{"formula": "Pd2Te3", "sg": "R-3", "case": "neutral N interstitial, 40-atom cell", "xc": "rev-vdW-DF2", "density of states within about 0.4 eV of the Fermi level [states/eV per atom]": 0.500}
{"formula": "PrZnSbO (100) surface", "sg": "P4/nmm", "case": "8.2 Å film", "xc": "DFT-PBEsol", "surface energy [J/m2]": 0.7}
{"formula": "SrWGaO5", "sg": "C2/c", "case": "substitutional Nb on the W site (Nb_W), 1 in 4", "xc": "DFT-r2SCAN", "lattice constant a [Å]": 6.888, "lattice constant b [Å]": 9.173, "lattice constant c [Å]": 7.471, "mean distance from the doped site to its 6 nearest neighbours [Å]": 1.997, "change in volume per atom [%]": 0.652}
{"formula": "Pb2CdSeTe2", "sg": "Imm2", "case": "(010) surface, 6.2 Å film", "xc": "r2SCAN+SOC", "ionization potential [eV]": 4.6}